With PET-OMAD-S (machine-learned potential), we obtain for YSc3Al3N7 (space group R3m) a ΔHf of -1.64 eV/atom. Calculations on VOTe (space group Cmmm, no. 65) with DFT-PBEsol yield an average DOS within approximately ±0.2 eV of the Fermi level of 0.695 states/eV per atom, a spin polarization near the Fermi level of 72.45 % and a largest on-site spin moment of 1.723 Bohr magnetons. Calculations on a sheet of AlCl3 (+3% biaxial strain in its plane) with HSE06@PBE yield a calculated energy band gap of 6.67 eV. Calculations on PbTiSr2O6 (space group Fm-3m, no. 225) with MACE-MPA-0+D3(BJ) (machine-learned potential) yield a Hill-averaged shear modulus GH of 72.51 GPa, a polycrystalline Young's modulus (Hill) of 186.1 GPa, a second-order elastic constant C11 of 267.6 GPa, a second-order elastic constant C12 of 81.12 GPa, a second-order elastic constant C44 of 61.24 GPa and a VRH Poisson's ratio of 0.283. With DFT-PBE, we obtain for AlAuFeMn (space group F-43m, no. 216) (remark: doubtful) an average DOS within approximately ±0.2 eV of the Fermi level of 0.404 states/eV per atom and a spin polarization near the Fermi level of 53.92 %. With DFT (LDA), we obtain for BST 50/50 (space group P4mm, no. 99) a ΔHf of -3.57 eV/atom. With DFT-PBE, we obtain for Al2AgMn (space group P4/mmm, no. 123) (in the unit cell of MnNiAl2) a net spin moment of 0.30 μB/atom. Calculations on YGe2SbSe5 (space group P3m1, no. 156) with DFT-HSE06 yield a calculated lowest direct band-gap energy E_dir of 1.050 eV.